Relaxed structures from a DFT study of Fe on In's site at the P core of the 90° Shockley partial in InP (F-43m)

They can include metastable forms and reference structures, such as a clean host or a free molecule. Learned potentials proposed many of the starting structures, and made any amorphous part.

The defect in the dipole's cell (FeIn287P288, charge +1, net moment 4 μB), relaxed in r2SCAN:
576
Lattice="20.4103 -20.5032 0.021 22.9027 20.5032 -0.0398 0 0 16.707" pbc="T T T"
P 11.419 -10.678 0.02
In 8.953 -6.382 0.014
P 30.784 -3.876 0.004
P 37.688 -3.933 -0.006
P 8.855 -3.822 0.014
In 3.966 -2.988 0.002
In 18.93 -2.992 -0.003
P 19.352 -0.455 -0.008
In 8.181 0.418 0.042
P 36.88 2.929 -0.011
P 22.068 2.987 -0.011
In 17.375 3.902 -0.007
In 24.487 3.861 -0.014
P 31.884 6.346 0.035
P 17.436 6.443 0.003
P 24.598 6.416 -0.007
In 34.308 7.24 -0.01
In 19.83 7.281 -0.006
In 27.02 7.257 -0.002
P 19.838 9.831 0.002
P 27.053 9.819 -0.007
In 15.034 10.631 0.027
In 22.235 10.689 -0.011
In 29.473 10.674 0.005
P 22.179 13.247 -0.017
P 29.441 13.239 -0.017
In 17.371 14.023 -0.014
In 24.585 14.098 -0.023
P 3.551 -0.445 0.053
In 31.867 3.764 0.106
P 14.978 13.177 0.071
In 14.55 0.604 0.185
In 33.184 -3.094 0.285
P 33.933 -0.623 0.898
In 12.031 0.605 1.483
P 36.005 -0.634 1.739
P 12.751 -3.728 1.934
In 12.675 -6.312 2.031
P 30.05 -0.51 2.001
In 25.385 0.439 1.989
In 40.854 0.443 2.034
P 11.423 3.048 2.014
In 6.754 3.897 2.032
In 13.782 3.963 2.047
In 9.062 7.286 2.03
In 23.225 17.504 2.045
P 22.853 20.053 2.04
P 17.628 -17.512 2.085
In 20.038 -16.652 2.091
P 19.915 -14.098 2.09
P 27.083 -14.063 2.068
In 15.033 -13.272 2.096
In 22.32 -13.243 2.089
P 15.04 -10.692 2.092
P 22.288 -10.687 2.086
P 29.448 -10.679 2.077
In 31.856 -9.893 2.083
In 10.217 -9.777 2.113
In 17.468 -9.829 2.093
In 24.687 -9.825 2.087
P 31.837 -7.357 2.076
P 17.527 -7.261 2.096
P 24.728 -7.27 2.084
P 10.234 -7.188 2.1
In 19.957 -6.411 2.087
In 27.128 -6.427 2.081
P 27.228 -3.869 2.075
P 5.223 -3.825 2.103
P 20.103 -3.849 2.094
In 29.625 -3.051 2.09
In 36.513 -3.146 2.1
In 22.529 -2.975 2.077
In 7.645 -2.931 2.138
In 15.275 -2.941 2.061
P 15.877 -0.442 2.119
P 22.942 -0.433 2.056
In 4.781 0.429 2.127
In 18.263 0.433 2.101
P 4.394 2.973 2.07
P 18.499 2.986 2.083
P 25.707 2.985 2.06
In 35.546 3.713 2.076
In 28.166 3.81 2.068
In 20.897 3.854 2.082
P 35.51 6.311 2.066
P 21.001 6.41 2.085
P 28.244 6.379 2.078
P 13.831 6.495 2.073
In 30.678 7.227 2.128
In 16.241 7.27 2.091
In 23.404 7.276 2.083
P 16.238 9.813 2.111
P 23.434 9.835 2.081
P 30.707 9.81 2.093
In 18.63 10.663 2.09
In 25.846 10.689 2.08
P 18.57 13.215 2.086
P 25.809 13.252 2.07
In 20.961 14.081 2.071
In 28.226 14.115 2.075
P 20.837 16.638 2.054
In 34.218 -6.544 2.218
P 33.035 2.876 2.247
P 7.241 -0.388 2.251
P 34.165 -4.006 2.407
In 32.351 0.408 2.646
P 12.318 -0.429 3.874
In 28.831 0.417 4.036
In 37.088 0.422 3.987
In 11.634 -2.904 4.09
P 26.444 -0.445 4.129
P 39.57 -0.441 4.052
In 1.139 0.43 4.149
P 14.916 2.992 4.122
P 36.853 2.965 4.146
P 7.882 3.103 4.142
In 39.292 3.834 4.127
In 10.267 3.952 4.115
P 10.256 6.487 4.12
P 24.437 16.642 4.139
In 19.638 17.522 4.131
P 21.23 -17.524 4.178
In 23.627 -16.66 4.18
P 16.279 -14.11 4.178
P 23.507 -14.109 4.178
In 18.699 -13.251 4.177
In 25.899 -13.251 4.172
P 11.424 -10.688 4.193
P 18.68 -10.691 4.176
P 25.855 -10.701 4.174
In 28.25 -9.874 4.169
In 13.838 -9.776 4.171
In 21.094 -9.835 4.175
P 21.147 -7.276 4.174
P 28.251 -7.334 4.175
P 13.869 -7.19 4.151
In 30.662 -6.596 4.188
In 16.321 -6.372 4.182
In 23.553 -6.408 4.172
In 9.03 -6.257 4.191
P 30.643 -4.075 4.166
P 23.69 -3.851 4.166
P 37.703 -3.906 4.202
P 16.434 -3.805 4.189
P 9.063 -3.647 4.195
In 3.938 -3.001 4.181
In 18.904 -2.973 4.177
In 26.095 -2.992 4.161
P 3.548 -0.455 4.173
P 19.348 -0.438 4.226
In 14.714 0.423 4.201
In 21.785 0.433 4.172
P 29.359 2.936 4.181
P 22.083 2.983 4.163
In 17.311 3.841 4.163
In 24.504 3.85 4.153
P 31.881 6.343 4.241
P 17.401 6.397 4.18
P 24.615 6.413 4.163
In 34.312 7.228 4.161
In 12.651 7.301 4.169
In 19.8 7.253 4.172
In 27.037 7.268 4.164
P 12.636 9.838 4.174
P 19.821 9.808 4.176
P 27.08 9.838 4.163
In 15.047 10.617 4.211
In 22.218 10.675 4.169
In 29.502 10.719 4.172
P 22.164 13.232 4.162
P 29.508 13.303 4.156
In 17.387 14.041 4.187
In 24.569 14.085 4.155
In 31.852 3.764 4.329
P 15.018 13.155 4.264
In 8.351 0.591 4.37
In 32.928 -3.129 4.486
P 32.253 -0.641 5.125
In 10.868 0.599 5.675
P 30.175 -0.643 5.949
P 36.126 -0.505 6.133
In 40.822 0.429 6.144
In 29.588 -3.139 6.244
In 25.355 0.453 6.246
P 11.43 3.049 6.18
In 20.889 3.841 6.247
In 28.132 3.84 6.246
In 13.818 3.883 6.224
P 13.825 6.437 6.248
In 9.064 7.282 6.222
In 23.402 7.263 6.249
In 25.845 10.674 6.25
P 25.801 13.235 6.24
In 20.961 14.089 6.25
In 28.216 14.094 6.238
P 20.832 16.649 6.224
In 23.221 17.515 6.225
P 22.855 20.067 6.191
P 17.604 -17.522 6.26
In 20.021 -16.664 6.265
P 19.904 -14.107 6.269
P 27.084 -14.067 6.273
In 22.312 -13.253 6.268
In 15.075 -13.228 6.267
P 15.058 -10.66 6.256
P 22.28 -10.695 6.267
P 29.449 -10.679 6.261
In 31.851 -9.871 6.292
In 10.219 -9.78 6.28
In 17.485 -9.818 6.264
In 24.678 -9.833 6.26
P 17.54 -7.257 6.258
P 24.714 -7.28 6.265
P 31.836 -7.333 6.318
P 10.234 -7.191 6.276
In 27.116 -6.454 6.269
In 19.967 -6.409 6.265
In 12.674 -6.313 6.262
P 5.204 -3.853 6.26
P 20.109 -3.851 6.256
P 27.193 -3.901 6.262
P 12.742 -3.724 6.268
In 36.506 -3.053 6.274
In 22.535 -2.983 6.259
In 7.618 -2.944 6.262
In 15.248 -2.921 6.299
P 7.019 -0.445 6.314
P 22.944 -0.442 6.26
In 4.639 0.429 6.287
In 18.121 0.434 6.304
P 4.386 2.982 6.253
P 18.48 2.978 6.253
P 25.688 2.996 6.253
In 35.641 3.838 6.276
In 6.757 3.89 6.258
P 20.997 6.4 6.256
P 28.234 6.401 6.262
P 35.56 6.398 6.252
In 16.226 7.254 6.272
In 30.665 7.255 6.305
P 16.233 9.801 6.301
P 23.432 9.823 6.253
P 30.702 9.829 6.268
In 18.628 10.65 6.266
P 18.577 13.2 6.273
In 34.229 -6.533 6.371
P 15.653 -0.38 6.415
P 33.221 2.934 6.429
P 34.19 -3.989 6.482
In 33.846 0.459 6.817
P 10.571 -0.449 8.05
In 29.132 0.412 8.198
In 37.364 0.399 8.167
In 25.895 -13.203 8.347
P 25.875 -10.656 8.35
In 28.277 -9.819 8.347
P 13.898 -7.236 8.328
In 16.339 -6.402 8.349
P 16.483 -3.845 8.345
In 18.93 -2.992 8.35
In 26.111 -2.968 8.348
In 11.275 -2.926 8.262
P 19.352 -0.455 8.344
P 39.75 -0.459 8.278
P 26.64 -0.439 8.261
In 1.118 0.425 8.349
In 21.76 0.439 8.329
P 36.881 2.931 8.344
P 7.934 2.986 8.325
P 22.068 2.987 8.34
P 29.393 2.956 8.314
P 14.989 3.114 8.335
In 39.295 3.849 8.323
In 10.29 3.907 8.28
In 17.375 3.901 8.345
In 24.487 3.861 8.338
P 24.598 6.416 8.345
P 10.253 6.45 8.304
In 34.308 7.241 8.345
In 12.647 7.278 8.338
In 19.83 7.281 8.347
P 27.054 9.819 8.345
In 22.235 10.689 8.342
P 22.18 13.247 8.336
P 29.441 13.239 8.336
In 24.586 14.098 8.329
P 24.457 16.656 8.312
In 19.636 17.487 8.321
P 21.223 -17.525 8.354
In 23.618 -16.658 8.36
P 16.284 -14.095 8.36
P 23.513 -14.101 8.356
In 18.705 -13.24 8.36
P 11.419 -10.677 8.374
P 18.681 -10.678 8.358
In 13.845 -9.808 8.351
In 21.097 -9.824 8.357
P 21.157 -7.263 8.36
P 28.308 -7.267 8.36
In 8.953 -6.382 8.367
In 23.572 -6.402 8.364
In 30.71 -6.443 8.422
P 30.784 -3.876 8.37
P 37.688 -3.933 8.353
P 8.855 -3.822 8.367
P 23.703 -3.841 8.352
In 3.966 -2.988 8.356
P 3.55 -0.446 8.409
In 8.181 0.418 8.396
P 31.884 6.349 8.391
P 17.436 6.443 8.356
In 27.02 7.256 8.351
P 12.631 9.823 8.361
P 19.839 9.831 8.355
In 15.033 10.633 8.39
In 29.473 10.674 8.358
In 17.368 14.023 8.359
In 14.55 0.604 8.538
In 31.868 3.768 8.465
P 14.974 13.179 8.462
In 33.184 -3.091 8.637
P 33.935 -0.621 9.249
In 12.032 0.604 9.836
P 36.007 -0.634 10.092
P 12.75 -3.729 10.287
In 25.383 0.442 10.343
P 17.63 -17.511 10.44
In 20.04 -16.649 10.445
P 19.919 -14.096 10.445
P 27.086 -14.057 10.421
In 15.032 -13.273 10.45
In 22.324 -13.239 10.444
P 15.04 -10.692 10.446
P 22.295 -10.683 10.442
P 29.449 -10.671 10.432
In 17.467 -9.829 10.447
In 24.695 -9.819 10.444
In 19.952 -6.409 10.445
In 12.674 -6.312 10.384
P 27.236 -3.871 10.436
P 20.1 -3.847 10.449
In 22.525 -2.972 10.433
In 15.274 -2.942 10.412
P 30.056 -0.533 10.367
P 22.94 -0.431 10.409
In 40.856 0.444 10.389
P 4.396 2.977 10.423
P 11.423 3.047 10.369
P 18.5 2.985 10.434
P 25.705 2.988 10.414
In 35.546 3.712 10.431
In 28.163 3.813 10.425
In 6.755 3.902 10.386
In 20.898 3.854 10.433
In 13.784 3.956 10.404
P 35.51 6.309 10.42
P 21.002 6.409 10.437
P 28.243 6.381 10.433
P 13.837 6.486 10.436
In 9.065 7.293 10.385
In 16.245 7.268 10.446
In 23.404 7.276 10.435
P 23.435 9.835 10.433
P 30.706 9.811 10.447
In 18.634 10.661 10.445
In 25.847 10.69 10.432
P 18.579 13.212 10.447
P 25.811 13.252 10.422
In 20.967 14.082 10.427
In 28.227 14.116 10.427
P 20.839 16.639 10.409
In 23.227 17.506 10.4
P 22.854 20.055 10.396
In 10.216 -9.777 10.467
In 31.841 -9.843 10.465
P 17.524 -7.261 10.452
P 24.757 -7.265 10.452
P 10.233 -7.188 10.454
In 27.169 -6.43 10.471
P 5.223 -3.825 10.456
In 29.643 -3.083 10.478
In 36.509 -3.147 10.457
In 7.645 -2.931 10.491
P 15.877 -0.444 10.471
In 4.782 0.432 10.481
In 18.262 0.433 10.453
In 30.677 7.229 10.483
P 16.243 9.81 10.468
P 31.745 -7.293 10.6
In 34.169 -6.546 10.598
P 7.241 -0.388 10.605
P 33.035 2.87 10.603
P 34.159 -4.007 10.76
In 32.354 0.399 11.003
P 12.318 -0.43 12.227
In 37.087 0.421 12.34
In 11.634 -2.905 12.444
P 39.57 -0.441 12.406
In 28.828 0.411 12.386
P 21.238 -17.517 12.532
In 23.634 -16.649 12.534
P 16.28 -14.11 12.531
P 23.521 -14.094 12.531
In 18.7 -13.25 12.531
In 25.915 -13.228 12.525
P 11.423 -10.689 12.547
P 18.682 -10.69 12.53
P 25.885 -10.672 12.528
In 13.836 -9.778 12.525
In 21.096 -9.834 12.529
In 28.282 -9.819 12.523
P 21.15 -7.275 12.528
P 28.436 -7.265 12.53
P 13.865 -7.191 12.505
Fe 30.667 -6.562 12.549
In 16.316 -6.372 12.535
In 23.557 -6.408 12.525
In 9.03 -6.257 12.545
P 30.642 -4.236 12.521
P 23.687 -3.85 12.52
P 16.431 -3.805 12.543
P 9.063 -3.647 12.549
In 3.94 -2.999 12.535
In 18.9 -2.972 12.53
In 26.092 -2.991 12.514
P 3.55 -0.453 12.527
P 26.439 -0.444 12.482
In 1.142 0.435 12.503
In 21.782 0.436 12.525
P 29.356 2.931 12.535
P 14.921 2.983 12.475
P 22.081 2.985 12.517
P 36.854 2.963 12.5
P 7.883 3.105 12.496
In 17.313 3.838 12.516
In 39.293 3.834 12.481
In 24.502 3.853 12.506
In 10.269 3.954 12.468
P 17.407 6.393 12.533
P 24.614 6.415 12.516
P 10.257 6.49 12.474
In 34.311 7.226 12.515
In 12.651 7.305 12.522
In 19.804 7.25 12.525
In 27.035 7.271 12.518
P 12.638 9.84 12.526
P 19.827 9.805 12.529
P 27.079 9.841 12.516
In 22.223 10.674 12.522
In 29.502 10.72 12.526
P 22.172 13.232 12.515
P 29.508 13.304 12.51
In 17.384 14.04 12.54
In 24.575 14.086 12.508
P 24.44 16.643 12.493
In 19.638 17.522 12.484
P 37.703 -3.908 12.554
P 19.345 -0.437 12.579
In 14.716 0.417 12.555
P 31.88 6.341 12.594
In 15.049 10.617 12.564
P 15.015 13.153 12.617
In 8.351 0.593 12.723
In 31.849 3.761 12.681
In 32.9 -3.173 12.838
P 32.246 -0.676 13.472
In 10.869 0.599 14.029
P 30.166 -0.674 14.288
P 31.759 -7.266 14.504
P 36.125 -0.51 14.485
In 40.823 0.429 14.498
P 11.431 3.048 14.532
P 22.856 20.069 14.543
P 17.606 -17.521 14.613
In 20.023 -16.663 14.618
P 19.908 -14.105 14.621
P 27.087 -14.06 14.626
In 22.315 -13.25 14.62
In 15.072 -13.231 14.62
P 15.055 -10.663 14.609
P 22.286 -10.692 14.619
P 29.451 -10.67 14.613
In 10.218 -9.78 14.633
In 17.482 -9.819 14.616
In 24.685 -9.83 14.611
In 31.838 -9.819 14.615
P 17.535 -7.258 14.609
P 24.741 -7.278 14.604
P 10.233 -7.191 14.63
In 27.154 -6.462 14.588
In 19.961 -6.408 14.614
In 12.673 -6.314 14.617
P 5.205 -3.852 14.614
P 20.105 -3.851 14.608
P 27.193 -3.908 14.608
P 12.741 -3.725 14.622
In 29.595 -3.176 14.569
In 36.501 -3.058 14.623
In 22.529 -2.98 14.609
In 7.619 -2.944 14.616
P 22.941 -0.44 14.613
In 4.641 0.433 14.64
In 25.351 0.456 14.597
P 4.389 2.986 14.607
P 18.48 2.977 14.608
P 25.685 2.998 14.606
In 20.889 3.841 14.602
In 28.128 3.843 14.596
In 35.636 3.83 14.629
In 6.759 3.895 14.611
In 13.82 3.876 14.575
P 13.832 6.428 14.592
P 20.998 6.4 14.611
P 28.232 6.403 14.614
P 35.557 6.392 14.605
In 9.068 7.29 14.574
In 16.23 7.252 14.623
In 23.403 7.264 14.604
P 23.433 9.824 14.608
P 30.702 9.829 14.622
In 18.633 10.647 14.618
In 25.845 10.675 14.604
P 18.586 13.198 14.617
P 25.802 13.236 14.595
In 20.967 14.09 14.6
In 28.218 14.094 14.592
P 20.834 16.649 14.576
In 23.223 17.517 14.577
In 34.187 -6.54 14.703
In 15.247 -2.923 14.654
P 7.02 -0.445 14.667
In 18.12 0.433 14.659
In 30.664 7.255 14.658
P 16.239 9.797 14.65
P 34.185 -3.996 14.837
P 15.653 -0.381 14.77
P 33.216 2.918 14.777
In 33.839 0.439 15.163
P 10.572 -0.449 16.404
In 29.126 0.411 16.534
In 37.36 0.397 16.519
In 11.275 -2.926 16.616
P 39.748 -0.459 16.63
P 26.635 -0.441 16.61
In 10.29 3.908 16.631
P 21.224 -17.525 16.707
In 23.618 -16.659 16.713
P 16.283 -14.096 16.712
P 23.513 -14.101 16.709
In 18.704 -13.241 16.711
In 25.895 -13.203 16.701
P 18.68 -10.679 16.709
P 25.875 -10.656 16.703
In 13.845 -9.809 16.705
In 21.096 -9.825 16.706
In 28.277 -9.819 16.7
P 21.155 -7.264 16.703
P 28.309 -7.268 16.703
P 13.898 -7.237 16.682
In 16.339 -6.402 16.703
In 23.57 -6.403 16.696
In 30.712 -6.443 16.686
P 16.483 -3.845 16.701
P 23.7 -3.842 16.698
In 26.108 -2.97 16.692
In 1.118 0.424 16.702
In 21.76 0.439 16.684
P 7.934 2.986 16.677
P 29.392 2.955 16.658
P 14.989 3.114 16.69
In 39.294 3.848 16.675
P 10.253 6.45 16.654
In 12.647 7.278 16.669
P 12.631 9.823 16.67
P 24.457 16.656 16.665
In 19.636 17.488 16.671
